Simulation summary

When the band of the bend of OH bonded to Si (mixed with the rock of CH3 bonded to C; rock of CH2 bonded to C and N; the higher in wavenumber of 2 such; 2 modes per cell) at the reacting site after the step O-H* + SiMe3(NEt2) → O-SiMe2(NEt2)* + CH4 on amorphous SiO2 with 4.1 OH/nm² (1.5 nm² supercell) is calculated with DFT (PBEsol) (remark: not checked against measurements; one small patch, and a learned potential made the glass; the product may have lower forms), the integrated IR absorption intensity per cell, polarised along the surface normal is 28 km/mol.